DFT results

When monoclinic Sc4InGaN6 in C2/m is calculated with PET-OMat-S+D3(BJ) (machine-learned potential), the B0 is 201 GPa.
We ran PBEsol on β-LiAl in Fd-3m and found that its B0 is 50 GPa.
When tetragonal Ca3Ru2O7 in I4/mmm is calculated with MACE-MPA-0 (machine-learned potential), the B0 is 152 GPa.
When PbSe in Fm-3m (at 4 GPa) is calculated with r2SCAN, the B0 is 69 GPa. Measurements on PbSe (Fm-3m) at ambient pressure find a bulk modulus of 48.5 GPa.